Computed values

polar Pca2₁ phase of Hf0.5Zr0.5O2 with 6.25 cat.% Ti, film constrained in plane to the (111) net of the polar phase, biaxially strained by 0%, own lowest-energy orientation, alloy modeled by one Hf15Zr15Ti2O64 SQS by LDA (remark: not checked against measurements) → shortest edge of the pseudocubic cell 4.975 Å, middle edge of the pseudocubic cell 4.996 Å, longest edge of the pseudocubic cell 5.186 Å
gas-phase dissociative electron attachment e⁻ + Ge(OMe)2 → Ge(OMe) + OCH3⁻ by r²SCAN-D4//ωB97X-D3(BJ) (remark: not checked against measurements) → thermochemical threshold energy at 0 K 2.39 eV
a-InGaZnO (In:Ga:Zn = 1:2:1), O atom (bonded to 2 In and 1 Ga; 3.64 Å from the defect) at interstitial H (charge -1; as a hydroxyl; nearest metals Ga at 2.4 Å, In at 2.5 Å, Ga at 3.0 Å, In at 3.3 Å and Ga at 3.3 Å) by r²SCAN (remark: such values missed their lab check; a learned potential made the glass; metals trap two of the electrons, and in HSE06 such forms are almost never as stable as charge +1; includes a lasting rearrangement of the glass) → quadrupole coupling C_Q of ¹⁷O 5.45 MHz, field-gradient asymmetry η 0.23
NH2/NH-terminated β-Si3N4(0001) (6.0 NH2 nm⁻², 6.0 NH nm⁻²), band of the symmetric N-H stretch of weakly hydrogen-bonded NH2 bonded to Si (2 modes per cell) at the reacting site before the step N-H* + SiMe3Cl → N-SiMe2Cl* + CH4, 1.5 nm² supercell by HSE06-D3(BJ) (remark: not checked against measurements) → infrared intensity (per cell, field normal to the surface) 0.2 km/mol
NiSi(111) slab with one Ge atom substituted at the Si site 2.5 Å below its Ni/Si-terminated surface, crystal axes b, a, c in order of increasing length by RPBE on rescaled rev-vdW-DF2 geometries (remark: the same calculation in rev-vdW-DF2 missed its lab check on pure metals) → substitution energy (Ge taken from solid Ge, Si returned to solid Si) 0.53 eV, segregation energy (from the like site 4.9 Å deep, negative if this site is favored) 0.04 eV
C in place of one Ta atom 4.6 Å below the Ta(110) surface, C relaxes off the site by rev-vdW-DF2 (remark: this method missed its lab check on pure metals) → substitution energy (C taken from gaseous CH4 minus 2 H2, Ta returned to solid Ta) 2.90 eV
elementary step C2H5* + O* → CH3CH* + OH* on Ni(111) by RPBE//rev-vdW-DF2 (remark: not checked against measurements) → reaction energy (each species adsorbed separately) -0.01 eV
gas-phase dissociative ionization e⁻ + GaMe(OAc) → GaMe⁺ + OAc + 2 e⁻ by ωB97M-V//ωB97X-D3(BJ) (remark: not checked against measurements) → thermochemical threshold energy at 0 K 10.91 eV
gas-phase reaction MoOCl4 + SiH3OH → MoO(OSiH3)Cl3 + HCl, second reactant: a molecular model of a lone silanol, in its smallest model; surface modeled: silica by CCSD(T)//ωB97X-D3(BJ) (remark: not checked against measurements; its basis overbinds saddles with such heavy atoms, so the barrier is probably too low) → activation enthalpy at 298 K (from separated reactants, singlet path) 11.8 kJ/mol
gas-phase dissociative ionization e⁻ + Hf(EtCp) → Hf + EtCp⁺ + 2 e⁻ by PBE0-D3(BJ)//ωB97X-D3(BJ) (remark: not checked against measurements; an atom's spin-orbit lowering may be too small; a ground state's spin is unsure) → thermochemical threshold energy at 0 K 12.04 eV
gas-phase dissociative ionization e⁻ + Zr(vinyl)Cl3 → Zr(vinyl)Cl2 + Cl⁺ + 2 e⁻ by CCSD(T)//ωB97X-D3(BJ) (remark: not checked against measurements) → thermochemical threshold energy at 0 K 17.80 eV
amorphous In-Ga-Zn oxide (In:Ga:Zn = 1:3:2), Ga atom (neighbours O at 1.80, 1.83, 1.87 and 1.91 Å; nearest metal Zn at 3.05 Å; 4.17 Å from the defect) at an O vacancy (charge +1; the missing O was bonded to 1 In, 1 Ga and 1 Zn; nearest metals Ga at 1.7 Å, Zn at 2.0 Å, In at 2.5 Å, Ga at 3.1 Å and In at 3.5 Å) by HSE06 on r²SCAN geometries (remark: a learned potential made the glass; this form is never the stable one in HSE06) → net s spin on the atom (in its PAW sphere) 0.003 electrons, net p spin on the atom (in its PAW sphere) 0.005 electrons, net d spin on the atom (in its PAW sphere) 0.002 electrons
Ge-doped GaAs (F-43m, 6.9×10²⁰ cm⁻³, 3.12% of As sites substituted), without spin-orbit coupling, periodic arrangement of neutral dopant atoms, undoped bulk r2SCAN cell dimensions by LAK on r²SCAN geometries (remark: the same calculation in HSE06 missed its lab check) → rise of the absorption edge (undoped host with as many holes in rigid bands) 0.415 eV, optical effective mass (undoped host with as many holes in rigid bands) 0.426 m_e, unscreened plasma energy (undoped host with as many holes in rigid bands) 1.49 eV
fluorinated m-HfO2(-111) slab with F coverage of 18.3 nm⁻², one impact of a neutral 25 eV Ar atom, incident along the normal, aimed at a point 0.1 Å from the middle of the widest gap between the top atoms, on a line that passes 1.73 Å from F 1.0 Å above the top and 1.85 Å from F 0.3 Å above the top, slab at 0 K, at the moment of the greatest force on the projectile by RPBE on r²SCAN geometries (remark: not checked against measurements; one trajectory, not a mean) → potential energy (relative to the slab at rest and the projectile far away) 18.93 eV
diamond cubic elemental silicon (Fd-3m), zinc–zinc complex (Zn_Si–Zn_Si), charge -1, spin 1/2, about C2h symmetry, nucleus: Si with 4 Si at 2.35 to 2.36 Å, 3.81 Å from the atom with the most spin, mean of 4 alike by PBEsol on HSE06 geometries (remark: probably depends on the cell's size; the isotropic part lacks core polarization) → isotropic ²⁹Si hyperfine coupling a -4.90 MHz, axial ²⁹Si hyperfine coupling b (A∥ = a + 2b) -2.30 MHz
aqueous complex formation ([Sr(H2O)9]^2+ + HPO4^2- = [Sr(HPO4)(H2O)7] + 2 H2O), ligand, in any protonation state: phosphate by PBE0-D3(BJ)/SMD//B3LYP-D4 with 12 explicit outer waters (remark: the same calculation in ωB97M-V/SMD missed its lab check; the method's mean absolute error on like measurements is 2.2 log units) → log10 of the binding constant at 25 °C 1.6
decomposition of MoO(OH)* to MoO* + OH* on the Si-terminated (10-11) facet of hexagonal-phase MoSi2 by optB88-vdW//rev-vdW-DF2 (remark: the same calculation in rev-vdW-DF2 missed its lab check; the barrier may be far too high, as the path may not begin at the reactant's lowest pose) → activation barrier from the adsorbed reactant 1.10 eV
Ni in place of one Co atom 4.1 Å below the Al/Co-terminated CoAl(110) surface by rev-vdW-DF2 (remark: this method missed its lab check on pure metals) → substitution energy (Ni taken from ferromagnetic solid Ni, Co returned to ferromagnetic solid Co) -0.04 eV
the gas-phase reaction SnH3Et → SnH2 + C2H6 by r²SCAN-D4//PBE0-D3(BJ) (remark: not checked against measurements) → activation enthalpy at 298 K (one step) 200.0 kJ/mol
pristine Ag(111), ordered monolayer of the thiol C4H10S (R-SH → RS* + ½ H2, R = butyl), areal density 3.97 nm⁻², 2-molecule supercell by rev-vdW-DF2 (remark: not checked against measurements) → work function of the uncoated surface 4.80 eV
In2O3 in the amorphous phase, In atom (with a share of the trapped electrons; neighbours O at 2.12, 2.19, 2.21 and 2.30 Å; nearest metal In at 2.99 Å; 3.92 Å from the defect) at interstitial H (charge -1; as a hydroxyl; nearest metals In at 2.6 Å, In at 2.7 Å, In at 2.7 Å, In at 3.2 Å and In at 3.2 Å) by r²SCAN (remark: a learned potential made the glass; it may ionize in a larger cell; metals trap two of the electrons, and in HSE06 such forms are almost never as stable as charge +1; includes a lasting rearrangement of the glass) → gain of s electrons in the atom's sphere (relative to the same atom without the defect) 0.13
gaseous PbI3, name: lead triiodide by r²SCAN-D4//ωB97X-D3(BJ) (remark: not checked against measurements; probably a little low, as the bonds to iodine come out too short) → vertical electron affinity 3.54 eV, anion vertical detachment energy 4.07 eV
carbon (C) (Fd-3m), substitutional molybdenum dopant (Mo_C), defect conc. 1E20/cm³, zero charge, 2 unpaired e⁻ by HSE06 (partly with r²SCAN force constants) + T-matrix and Boltzmann transport (remark: the same calculation in r2SCAN missed its lab check; leaves out scattering by the defect's spin or reorientation; from a small supercell, whose images affect the defect strongly) → lattice thermal conductivity at 200 K 707 W/(m K), lattice thermal conductivity at 400 K 474 W/(m K), lattice thermal conductivity at 600 K 429 W/(m K)
a-GaZnO (Ga:Zn = 2:1), Ga atom (bonded to 4 O; 3.53 Å from the defect) at an O vacancy (charge +2; the missing O was bonded to 2 Ga and 2 Zn; nearest metals Ga at 1.8 Å, Zn at 2.3 Å, Zn at 2.6 Å, Ga at 2.6 Å and Zn at 3.0 Å) by r²SCAN (remark: not checked against measurements; a learned potential made the glass; includes a lasting rearrangement of the glass; without the cell's charged background, about 0.2 eV higher per unit of positive charge; with the core hole its sign may differ) → initial-state Ga 1s binding-energy shift (relative to its element's mean in the defect-free film) 0.08 eV, initial-state Ga 1s binding-energy shift (relative to the same atom without the defect) -0.05 eV